Calculated properties

r2SCAN predicts that SnAgLi2(100) (space group F-43m, #216) (terminated by LiSn over LiAg) has a work function of 4.0 eV.